{"formula": "Si2GeSn", "sg": "Pmm2", "case": "neutral Ge vacancy (next to 4 Si), 32-atom cell, from the pure elements", "xc": "LDA", "defect formation energy [eV]": 3.25}